Computed values

compound; system; theory; shortest adsorbate-surface Co-Co bond length [Å]; shortest interfacial C–Co bond, adsorbate C to surface Co [Å]; shortest interfacial O–Co bond, adsorbate O to surface Co [Å]; maximum C-C bond length within the adsorbate [Å]; longest Co–O bond in the adsorbed species [Å]; longest C–O bond in the adsorbed species [Å]
Co(acac)2 adsorbed on Co/Si-terminated CoSi(100) precovered with 20.5 Co per nm²; 1.56 nm² cell, acac: acetylacetonate; rev-vdW-DF2; 2.50; 1.99; 1.91; 1.51; 1.92; 1.42